First-principles data

With PET-OMAD-S (machine-learned potential), we obtain for Mg4YSe5 in I4/mmm a lowest ω_opt(Γ) (< 0 if imaginary) of 47.58 cm⁻¹.

With rVV10, we obtain for C22H25Br2NO2S2Sn in P-1 a lowest ω_opt(Γ) (< 0 if imaginary) of 22.05 cm⁻¹.